First-principles data

formula	symmetry	case	theory	remark	result
Σ17 (334)[1-10] symmetric tilt grain boundary in CsCl-type NiAl	-	-	r2SCAN	-	minimum Al–Al separation 2.66 Å; nearest-neighbor Al-Ni distance (shortest) 2.28 Å; minimum Ni–Ni separation 2.36 Å
Σ3 (44-5)/(-2-27) asymmetric tilt boundary about [1-10] in CsCl-type RhAl	-	-	r2SCAN	-	minimum Al–Al separation 2.65 Å; nearest-neighbor Al-Rh distance (shortest) 2.45 Å; minimum Rh–Rh separation 2.73 Å
cubic Al	Fm-3m, #225	under uniaxial tension along [111], all other stress components relaxed	r2SCAN	past the first instability in r2SCAN	shortest Al–Al bond length at peak stress among bonds present in the unstrained crystal 2.73 Å; d_max(Al–Al) at peak stress over the neighbour pairs of the undeformed lattice 3.23 Å
monoclinic Al13Rh4	C2/m, #12	-	rev-vdW-DF2	-	nearest-neighbour Al-Al distance 2.570 Å; shortest Al-Rh interatomic distance 2.370 Å; nearest-neighbour Rh-Rh distance 3.015 Å
Σ77 (8-23)[11-2] symmetric tilt grain boundary in CsCl-type RuAl	-	-	r2SCAN	-	minimum Al–Al separation 2.52 Å; nearest-neighbor Al-Ru distance (shortest) 2.38 Å; minimum Ru–Ru separation 2.29 Å
monoclinic Al9Ir2	P2_1/c, #14	-	rev-vdW-DF2	-	nearest-neighbour Al-Al distance 2.741 Å; shortest Al-Ir interatomic distance 2.467 Å
α-AlH3	-	-	rev-vdW-DF2	-	nearest-neighbour Al-Al distance 3.233 Å; shortest Al-H interatomic distance 1.721 Å; nearest-neighbour H-H distance 2.425 Å
Σ25 (430)[001] symmetric tilt grain boundary in CsCl-type IrAl	-	-	r2SCAN	a lower structure may exist	minimum Al–Al separation 2.50 Å; nearest-neighbor Al-Ir distance (shortest) 2.45 Å; minimum Ir–Ir separation 2.68 Å
fluorite-type Al2Pt	Fm-3m, #225	-	rev-vdW-DF2	-	nearest-neighbour Al-Al distance 2.964 Å; shortest Al-Pt interatomic distance 2.567 Å
cubic Al2Au	Fm-3m, #225	cubic fluorite, shear plane (001), shear direction [100], all other σij = 0	r2SCAN	the structure may change to another form before the highest stress	shortest Al–Al bond length at peak stress among bonds present in the unstrained crystal 2.79 Å; d_max(Al–Al) at peak stress over the neighbour pairs of the undeformed lattice 3.86 Å; min. Au-Al distance at max. stress (neighbors defined at zero strain) 2.6 Å; max. Au-Al interatomic distance at max. stress (zero-strain neighbor list) 2.66 Å
MgZn2-type Al2Hf	-	-	rev-vdW-DF2	-	nearest-neighbour Al-Al distance 2.551 Å; shortest Al-Hf interatomic distance 3.072 Å; nearest-neighbour Hf-Hf distance 3.220 Å
B2 ScAl	Pm-3m	-	rev-vdW-DF2	-	nearest-neighbour Al-Al distance 3.363 Å; shortest Al-Sc interatomic distance 2.912 Å; nearest-neighbour Sc-Sc distance 3.363 Å